{"compound": "BaMn2Ge4As3", "space_group": "Amm2, No. 38", "method": "r2SCAN", "density [g/cm³]": 5.37, "energy above competing phases [meV/atom]": 154, "cohesive energy [eV/atom]": 3.62, "states at Fermi level [per eV per atom]": 0.27}
{"compound": "Ir2MnGa", "space_group": "R-3m, No. 166", "method": "r2SCAN", "net moment [μB/atom]": 0.00}
{"compound": "SnVO3F", "space_group": "P21/c, No. 14", "method": "r2SCAN+rVV10", "density [g/cm³]": 5.72, "energy above competing phases [meV/atom]": 21, "cohesive energy [eV/atom]": 5.43, "states at Fermi level [per eV per atom]": 0.13}
{"compound": "In4Pa2O11", "space_group": "P2, No. 3", "method": "r2SCAN", "energy of formation [eV/atom]": -2.58}
{"compound": "Fe2Au5As3", "space_group": "Pm", "method": "r2SCAN+rVV10", "net moment [μB/atom]": 0.00}
{"compound": "Mn3InAl5", "space_group": "Cmcm, No. 63", "method": "r2SCAN", "volume [Å³/atom]": 15.7}
{"compound": "Y6Fe2Ga", "space_group": "Immm", "method": "r2SCAN", "bulk modulus [GPa]": 54}
{"compound": "SrCaCo4P4", "space_group": "P4/mmm, No. 123", "method": "r2SCAN", "energy of formation [eV/atom]": -0.85}
{"compound": "SrCu3", "space_group": "R-3m, No. 166", "method": "r2SCAN", "computed band gap [eV]": 0.00}
{"compound": "half-Heusler HfIrAs", "method": "derived from VASP (r2SCAN) and from the RPA on formation and cohesion (on r2SCAN's orbitals)", "disagreement between the RPA's formation energy and the functional's [eV per atom]": 0.11}
{"compound": "Sr3PbTe4", "space_group": "Pm-3m", "method": "an optimally tuned hybrid with spin-orbit coupling", "computed band gap [eV]": 0.87}
{"compound": "BaAg4O3", "space_group": "Pbcm, No. 57", "method": "r2SCAN", "net moment [μB/atom]": 0.00}
{"compound": "RaHfO3", "space_group": "Pm-3m, No. 221", "method": "the RPA on formation and cohesion (on r2SCAN's orbitals)", "formation energy by the RPA [eV per atom]": -3.59, "cohesive energy by the RPA [eV per atom]": 6.61}
{"compound": "Ti3MoMn6Al2", "space_group": "P3m1", "system": "(10-12) surface", "method": "r2SCAN", "surface energy [J/m2]": 2.20}
{"compound": "BaReO3", "space_group": "P63/mmc, No. 194", "method": "HSE06", "largest atomic moment [μB]": 1.30, "magnetisation [T]": 0.00, "lead of parallel spins over the best other order [meV per magnetic atom]": -332}
{"compound": "Co2Ni6Cu2H5", "space_group": "P-3m1", "method": "r2SCAN", "energy of formation [eV/atom]": 0.03}